HSE12 gives rhombohedral BIn₄P₅ (R3m, rhombohedral) (remark: doubtful) a calculated smallest direct gap of 0.593 eV.
optB88-vdW predicts that tetragonal Al₅TiW₂ (P4/mmm, tetragonal) has an electronic density of states near the Fermi level (within about 0.2 eV) of 0.633 states/eV per atom.
r²SCAN+rVV10 predicts that hexagonal Co₆Ge₆Hf (P6/mmm, hexagonal) (under biaxial strain of +1.6% in the (101̄0) plane) has a calculated bandgap energy of 0.00 eV.
optB88-vdW gives monoclinic H₆Pb₂Zn (P2₁/c, monoclinic) (remark: without LO-TO splitting) a maximum zone-center phonon frequency (no LO-TO splitting) of 1718 cm-1.